Simulation summary

[rev-vdW-DF2] atomic O adsorbed on Ru(0001) precovered with 0.6 cymene per nm², 1.59 nm² cell, cymene: p-cymene (remark: this method missed its lab check on clean surfaces; the clean surface's cell may differ in width): coverage-induced change in adsorption energy from the clean surface (positive if weaker) = -0.07 eV
[HSE06 on r2SCAN geometries] amorphous Ga2O3, Ga atom (neighbours O at 1.85, 1.88, 1.90 and 1.97 Å; nearest metal Ga at 2.71 Å; 1.87 Å from the defect) at an O vacancy (charge +1; the missing O was bonded to 3 Ga; nearest metals Ga at 1.8 Å, Ga at 1.9 Å, Ga at 2.6 Å, Ga at 3.1 Å and Ga at 3.5 Å) (remark: not checked against measurements; a learned potential made the glass; this method's Ga and In couplings were 30 to 70% too small in two measured radicals; the isotropic part lacks core polarization; this form is never the stable one in HSE06): isotropic component of the ⁶⁹Ga hyperfine coupling tensor = 315 MHz, smallest-magnitude ⁶⁹Ga A-tensor principal value = 294 MHz, ⁶⁹Ga HFC tensor principal value of intermediate magnitude = 297 MHz, largest-magnitude principal value of the ⁶⁹Ga hyperfine tensor = 355 MHz
[rev-vdW-DF2 on r2SCAN+rVV10 geometries] a-Y2O3, reaction Y-O + H2O → Y-OH + H-O of one molecule with one Y-O bond, at one 2.27 Å bond picked for a low product and as typical, with the attacked Y bonded to 7 O, and the leaving O to 4 Y at angles of 93°, 123° and 133° to the bond (remark: barely checked against measurements; a learned potential made the glass; other bonds change too; probably about 0.2 eV too low, to judge by coupled cluster on molecules; the search is unsure in glasses with a metal; the attacked bond doesn't fully break): energy of the transition state with respect to the separated reactants (free molecule and glass) = 0.98 eV, ΔE‡ relative to the molecule's lowest minimum beside the bond = 0.42 eV
[r2SCAN+rVV10] the bcc Mo(110) / one sheet of graphene / hcp Ru(0001) junction, listed from the bottom up, matched at 17:24:18 surface cells, strained by up to 2.6%, each crystal's close-packed rows turned from the last one's by 5° then 29°, taking the sheet's zigzag rows (remark: the same calculation in r2SCAN missed its lab check; an idealized interface; a layer is distorted or partly rebuilt): work of adhesion (between the lower Mo and the graphene) = 1.47 J/m², work of adhesion (between the graphene and the upper Ru) = 1.28 J/m²
[r2SCAN+SOC] Ca2Os3B5 [C2], r2SCAN structure, axes b < c < a: average Fermi velocity = 3.42 ×10⁵ m/s
[ωB97M-V//ωB97X-D3(BJ)] the gas-phase dissociation HI⁺ → I + H⁺ (remark: not checked against measurements): dissociation energy D_0 = 6.17 eV
[ωB97M-V/SMD//B3LYP-D4] H3PO4 + SiH2(OSiH3)2 reaction yielding P(O)(OH)2(OSiH2OSiH3) + SiH3(OH) in water, purely implicit solvation in pure water, undissociated molecules at 1 M (remark: checked against only a few measurements): ΔG at 25 °C = 10.6 kJ mol⁻¹, ΔE_elec of reaction = 2.7 kJ mol⁻¹
[r2SCAN+rVV10] SiO2 (amorphous, ordinary density, from bond switching), one CO molecule, at one cell's bottleneck, in a ring of 10 Si and 10 O atoms, centred 2.5 Å from the nearest atom of the undisturbed glass, closest contact O to O 2.68 Å, at the transition state (remark: the glass is a bond-switching model): highest harmonic eigenfrequency of the guest with the glass immobilised = 2160 1/cm, 2nd highest guest harmonic frequency in the frozen-host approximation = 300 1/cm, 3rd largest harmonic wavenumber of the guest species with the host immobilized = 200 1/cm, 4th highest harmonic normal-mode frequency of the gas species with the glass network fixed = 150 1/cm, 5th highest harmonic normal-mode frequency of the gas species with the glass network fixed = 80 1/cm
[PBEsol on r2SCAN geometries] RuTi [Pm-3m], Mo_Ru defect (remark: not checked against measurements): Mo impurity formation energy, referenced to bulk Mo and bulk Ru = 0.88 eV
[ωB97M-V/SMD//B3LYP-D4 with 12 explicit outer waters] the aqueous equilibrium [VO(OH)3] + C2H5NO2 ⇌ [VO2(C2H4NO2)(H2O)] + H2O, ligand, in any protonation state: glycinate (remark: not checked against measurements, and ωB97M-V/SMD's mean absolute error on binding constants is 1.8 log units): decadic logarithm of Keq at 25 °C = 1.9, standard molar Gibbs energy of reaction at 25 °C = -11.1 kJ mol⁻¹
[binary-encounter-Bethe (BEB) theory on Hartree-Fock orbitals with an ωB97M-V threshold] gaseous GaMe(nPr), name: methyl(propyl)gallium (remark: not checked against measurements): total electron-impact ionization cross section at the peak = 14.6 Å², electron energy at the ionization cross section maximum = 72 eV
[r2SCAN+rVV10] O3 adsorption complex on clean Pd(111), undissociated, 0.95 molecules/nm² (remark: this method missed its lab check; at best metastable, as a reacted form is lower in r2SCAN+rVV10): ΔE_ads (negative means binding) = -2.29 eV
[LC-ωPBE-D3(BJ)/SMD//B3LYP-D4] GeF3-H + H2O2 reaction (Ge–H oxidation, aqueous), 3 additional explicit water molecules, 1 M etchant, stepwise oxidation (remark: this method missed its lab check): free energy of the pre-reaction complex with respect to the isolated reactants at 25 °C = 38.5 kJ mol⁻¹, Gibbs energy of the first transition state relative to the separated reactants (2 Ge-O bonds form, 25 °C) = 54.4 kJ/mol, relative free energy ΔG of the adduct IM1 at 25 °C (separated reactants taken as zero) = 15.6 kJ mol⁻¹, relative Gibbs energy of the adduct INT2 (25 °C, separated reactants as zero) = 41.8 kJ mol⁻¹, Gibbs energy of the third transition state relative to the separated reactants (H-O forms, Ge-H breaks and O-O breaks, 25 °C) = 135.6 kJ/mol, G_rel of the product complex (25 °C, reference: infinitely separated reactants) = -376.9 kJ mol⁻¹
[LC-ωPBE-D3(BJ)/SMD//B3LYP-D4 with no outer waters] aqueous complex-formation reaction Pb(NO3)(H2O)4⁺ + NO3⁻ = Pb(NO3)2(H2O)2⁰ + 2 H2O, ligand, in any protonation state: nitrate (remark: the same calculation in ωB97M-V/SMD missed its lab check; the method's mean absolute error on like measurements is 8.8 log units; a structure keeps a stray imaginary mode): binding constant expressed as log10 K at 25 °C = 5.0
[HSE06 on r2SCAN geometries] amorphous In-Ga-Zn oxide (In:Ga:Zn = 2:1:1), Zn atom (bonded to 4 O; 2.56 Å from the defect) at interstitial H (charge -1; as a hydroxyl; nearest metals Ga at 2.3 Å, Ga at 2.4 Å, Zn at 2.6 Å, Zn at 2.6 Å and Zn at 2.6 Å) (remark: such values missed their lab check; a learned potential made the glass; it may ionize in a larger cell; metals trap two of the electrons, and in HSE06 such forms are almost never as stable as charge +1; the sign means little, as η is near 1): C_Q (e²qQ/h) of ⁶⁷Zn = 17.7 MHz
[GGA-PBEsol] antipolar orthorhombic (Pbca) Hf0.5Zr0.5O2 with Sc on 6.25% of the cation sites and compensating vacancies on 1.56% of the O sites, clamped to the polar phase's (001) plane at +2% biaxial strain, in its own lowest orientation, one quasi-random Hf15Zr15Sc2O63 cell (remark: not checked against measurements): minimum pseudocubic lattice parameter = 4.933 Å, intermediate pseudocubic lattice constant = 5.135 Å, longest pseudocubic lattice constant = 5.338 Å